{"compound": "In4AlP2N3", "space_group": "Imm2, orthorhombic", "method": "r2SCAN meta-GGA", "energy of mixing ΔE_mix (reference states: In4AlP5 and In4AlN5, both in space group Imm2) [meV/atom]": 160.2}
{"compound": "In4AlPN4", "space_group": "Imm2, orthorhombic", "method": "r2SCAN meta-GGA", "energy of mixing ΔE_mix (reference states: In4AlP5 and In4AlN5, both in space group Imm2) [meV/atom]": 99.18}
{"compound": "In4AlP3N2", "space_group": "Cm", "method": "HSE06 hybrid DFT", "remark": "doubtful: it includes the strain energy of another functional's geometry", "energy of mixing ΔE_mix (reference states: In4AlP5 and In4AlN5, both in space group Imm2) [meV/atom]": 117.0}